CsRbPdSe2 (cesium rubidium palladium selenide) (C2/m), ordered, space group C2/m, 43% unlike pairs; HSE06 hybrid DFT; energy relative to the C2/m order with 71% unlike pairs -2.540 meV/atom